DFT results

Na3Ag2HP4O14 (P-1); DFT-r2SCAN; effective mass of electrons in the [110] direction: 4.5 m₀
C30H22Br8Cd2N4O12 (No. 2); DFT-HSE06; calculated smallest valence-to-conduction band separation at the same k-point: 4.44 eV; bandgap calculated with spin–orbit coupling (SOC): 4.42 eV